Calculated properties

Ni₃Sb (P6₃/mmc, no. 194) / phonons alone in PBEsol, at 300 K / mean free path of electrons at 300 K 6.4 nm
L10 PtZn (P4/mmm, no. 123) / phonons alone in PBEsol, at 300 K / mean free path of electrons at 300 K 36.8 nm